Calculated properties

HSE06+D3 gives monoclinic RhPoBr (C2/m) a computed band gap of 1.27 eV.

HISS gives monoclinic NbMoAs₂ (Pc) a computed band gap of 0.00 eV.

r2SCAN gives a (110) slab of tetragonal BaSr₄Zn (P4/mmm) (8.5 Å thick) a computed band gap of 0.00 eV.

BLYP gives trigonal K₂AgCoH₆ (P-3m1) a computed band gap of 1.78 eV.

HSE06 predicts that a (11-20) slab of hexagonal PtPd (P-6m2) (6.8 Å thick) has a computed band gap of 0.00 eV.

HSE06 predicts that cubic RuCuAl₂ (Fm-3m) has a computed band gap of 0.00 eV.

vdW-DF3-opt1 predicts that SrPO3F (P21/c) has a computed band gap of 5.40 eV.

PBEsol+DMFT predicts that a (100) slab of tetragonal W₄Mn (I4/m) (3.4 Å thick) has a computed band gap of 0.00 eV.

HSE12s predicts that a (10-11) slab of trigonal Mo₂Al (P-3m1) (4.4 Å thick) has a computed band gap of 0.00 eV.

evGW0@r2SCAN gives the (001) surface of CsBH4 (F-43m) (7.2 Å film) (remark: doubtful) a computed band gap of 9.44 eV.

HSE06 gives a (10-10) slab of hexagonal CaCuAs (P-62m) (17.5 Å thick) a computed band gap of 0.31 eV.

HSE06+D3 predicts that a nanosheet of trigonal HfSn₂S₆ (P-31m) (3-layer) has a computed band gap of 1.92 eV.

PBEsol predicts that a (100) slab of monoclinic In₃BiSe (P2₁/m) (19.5 Å thick) has a computed band gap of 0.00 eV.

r2SCAN gives rhombohedral La₂ZnCrO₆ (R-3) (remark: doubtful: the run may have ended in a false, metastable or unconverged electronic or spin state) a computed band gap of 0.00 eV.

PBEsol gives Fe4Pd3Pt2 (Imm2) a computed band gap of 0.00 eV.

r2SCAN+rVV10 predicts that IrNi3B2 (C2/m) has a computed band gap of 0.00 eV.

HSE06 gives In3AlN2As2 (Cm) a computed band gap of 0.00 eV.

HSE06 predicts that a (10-10) slab of rhombohedral LaPdAg₂In₄ (R-3m) (4.0 Å thick) has a computed band gap of 0.00 eV.

PBEsol+DMFT predicts that orthorhombic MnCo₂NiPt₄ (Fmm2) has a computed band gap of 0.00 eV.

HSE06 gives a (110) slab of monoclinic Ca₂NbN₃ (C2/c) (10.8 Å thick) a computed band gap of 1.76 eV.

MS0 predicts that the (100) surface of ScPt2Si2 (P4/nmm) (11.6 Å film) has a computed band gap of 0.00 eV.

HSE06 gives a (11-20) slab of rhombohedral Mg₃Y₄Bi (R-3m) (8.0 Å thick) a computed band gap of 0.00 eV.

r2SCAN0 predicts that monoclinic ordered MgGeP₀.₅Sb₀.₅As (C2) has a computed band gap of 2.23 eV.

HSE06 predicts that a (11-20) slab of trigonal SrMgAg₂Zn₂ (P-3m1) (6.8 Å thick) has a computed band gap of 0.00 eV.